First-principles data

r²SCAN on HSE06 geometries predicts that a lanthanum–oxygen defect pair (La_Al–O_i) in corundum (Al2O3) (-1 charge state, S = 1/2, symmetry close to C1) (remark: this charge is never the stable one) has a sum of Al atomic spin populations of -0.02 electrons, a sum of La atomic spin populations of 0.01 electrons and a sum of O atomic spin populations of 1.01 electrons. DD-PBE0 on HSE06 geometries predicts that a germanium–oxygen defect pair (GeAl–ON) in AlN (-1 charge state, S = 1/2, symmetry close to C1) (remark: this charge is never the stable one) has a sum of Al atomic spin populations of 0.30 electrons, a sum of Ge atomic spin populations of 0.34 electrons, a sum of N atomic spin populations of 0.33 electrons and a sum of O atomic spin populations of 0.02 electrons.